Simulation summary

niobium vanadium oxide (Nb2V2O5) [No. 12] by r2SCAN+U → density 6.11 g cm⁻³, E_compound − E_competing phases 102 meV/atom, DOS at EF 0.32 per eV per atom
lead bismuth selenide (PbBi4Se) [No. 156] by r2SCAN+rVV10 → density 9.19 g cm⁻³, E_compound − E_competing phases 60 meV/atom, atomization energy per atom 2.83 eV per atom, DOS at EF 0.03 per eV per atom
Y2Ir3Ge5 [P4mm] by r²SCAN → density 10.19 g cm⁻³, E_compound − E_competing phases 122 meV/atom, atomization energy per atom 5.56 eV per atom, DOS at EF 0.38 per eV per atom
In3SbO6 [No. 148] by r²SCAN → density 6.74 g cm⁻³, E_compound − E_competing phases 194 meV/atom, atomization energy per atom 4.22 eV per atom